| Compound | Symmetry | System | Theory | Remark | Result |
|---|---|---|---|---|---|
| Al4Ge4Te3S | Pm | - | HSE12 | - | theoretical band gap 1.54 eV |
| InScSe2O8 | P-3m1, no. 164 | - | DD-RSH-CAM | - | theoretical band gap 5.44 eV |
| FrRbMnF5 | Pmmm | - | hybrid DFT (HSE06) | - | magnetic moment 0.00 μB per atom |
| Hf5Cd4Al | P4/mmm | +1.5% biaxial strain in the (001) plane, other dimensions held | PET-MAD-S 1.6 (machine-learned potential) | - | energy relative to the unstrained cell 6.264 meV/atom; mean in-plane stress, positive in tension 3.223 GPa |
| Sc-Pt-Pd-Zn compound Sc4PtPd2Zn | R-3m, no. 166 | - | mBEEF | - | formation energy -0.97 eV per atom |
| sodium platinum sulfide (Na2PtS2) | Immm, no. 71 | +1.6% [010] uniaxial strain | DFT (r2SCAN) | - | volume 20.0 Å³ per atom |
| TlSiP | R3m, no. 160 | - | DFT (r2SCAN) | - | volume 24.7 Å³ per atom |
| V-Re compound VRe | P21/m, no. 11 | - | hybrid DFT (HSE06) | doubtful: it includes the strain energy of another functional's geometry | formation energy -0.42 eV per atom |
| Ta-Nb-Ni compound TaNbNi4 | P-3m1, no. 164 | - | DFT (PBEsol) | - | density of states within about 0.4 eV of the Fermi level 1.277 states/eV per atom |
| cesium rubidium vanadium nitride (CsRbV2N4) | F-43m, no. 216 | - | DFT (PBEsol) | - | volume 17.6 Å³ per atom |
| MnNi2As | P4/mmm | -2.4% biaxial strain in the (001) plane, other dimensions held | DFT (r2SCAN) | - | theoretical band gap 0.00 eV |
| yttrium orthotantalate | Cmc21, no. 36 | - | DFT (PBEsol) | - | bulk modulus 108 GPa |